Calculated properties

crystal & space group & theory & remark & ΔE$_{mix}$ vs. C2 SnHfGe$_{2}$O$_{7}$ and C2 SnHfSi$_{2}$O$_{7}$ [meV/atom] \\
\hline
triclinic SnHfSiGeO$_{7}$ & P1 & HSE & doubtful: it includes the strain energy of another functional's geometry & 2.644 \\